- Al$_4$PAsSb$_2$ [Amm2]: r2SCAN CBM effective mass 0.22 m_e
- CsGeSbCl$_6$ [P312]: LDA CBM effective mass 0.77 m_e
- BaSiS$_3$ [C2/m]: GLLB-SC CBM effective mass 0.77 m_e
- Rb$_2$P$_5$N [Fmmm]: PBEsol (remark: doubtful) CBM effective mass 0.55 m_e
- BaHfAs2O8 [C2/m]: TASK (remark: doubtful) CBM effective mass 0.95 m_e
- SrCa$_2$NAs [P4/mmm]: WC (remark: doubtful: the gap is so narrow that the bands may be inverted) CBM effective mass 0.12 m_e
- NaLa$_2$RuO$_6$ [C2/m]: PBEsol (remark: not the ground state; doubtful) CBM effective mass 1.36 m_e
- In$_3$Al$_2$P$_3$As$_2$ [R3m]: r2SCAN-L CBM effective mass 0.10 m_e
- BeHgS$_2$ [I$\bar{4}$2d]: rMGGAC CBM effective mass 0.28 m_e
- MgHgZn$_2$Te$_4$ [I$\bar{4}$2m]: AK13 CBM effective mass 0.22 m_e
- Bi$_3$InSe$_3$Te$_3$ [R3m]: rVV10 (remark: doubtful: the gap is so narrow that the bands may be inverted) CBM effective mass 0.15 m_e
- PbSnSTe [P21/m]: r2SCAN (remark: doubtful) CBM effective mass 0.18 m_e
- SnGeSSe [Pmmn]: BEEF-vdW (remark: doubtful: it relaxed to a cell whose proportions differ from the given one's by over 8%) CBM effective mass 0.20 m_e
- ordered Cs₂Te₀.₅Se₀.₅S₂ [Cm, #8]: PBEsol CBM effective mass 0.58 m_e
- Li2Ga2S3Se [C2]: r2SCAN CBM effective mass 0.35 m_e
- ZnHfN$_2$ [I4$_1$/amd]: r2SCAN (remark: doubtful) CBM effective mass 0.39 m_e
- SrCaAsI [R3m]: LMBJ CBM effective mass 0.52 m_e
- HfSnPtS$_6$ [P3m1]: rVV10 CBM effective mass 0.52 m_e
- Ag$_3$NO$_3$S [R3c]: HLE17 CBM effective mass 0.57 m_e
- Mg$_2$CdZn$_2$Se$_5$ [I$\bar{4}$m2]: r2SCAN CBM effective mass 0.16 m_e
- Al$_3$BP$_3$As [Pmm2]: PBEsol (remark: doubtful) CBM effective mass 0.31 m_e
- BaCaBiPO$_6$ [R3]: HSE06 (remark: doubtful) CBM effective mass 0.50 m_e
- Na$_2$AcYTeS$_3$ [Pm]: r2SCAN CBM effective mass 0.57 m_e
- GdTeCl [P4/nmm]: rMS-RPBEl CBM effective mass 0.39 m_e
- Sr$_2$AuP [Fm$\bar{3}$m]: PBEsol+D3 CBM effective mass 0.13 m_e
- TlCu$_3$SeS [C2/m]: r2SCAN (remark: doubtful) CBM effective mass 0.36 m_e
- lutetium tantalate [I4$_1$/a]: N12 (remark: doubtful) CBM effective mass 2.39 m_e
- CdZn$_3$STe$_3$ [Amm2]: PBEsol CBM effective mass 0.10 m_e
- LaGaOTe$_2$ [Pca2$_1$]: PBEsol CBM effective mass 0.42 m_e
- CdZn$_3$SeTe$_2$S [Pm]: r2SCAN CBM effective mass 0.14 m_e
- Cu$_2$CdGeS$_3$Te [Cm]: HSE06 CBM effective mass 0.15 m_e
- Tl$_3$InH$_4$S$_4$ [P1]: LDA CBM effective mass 0.26 m_e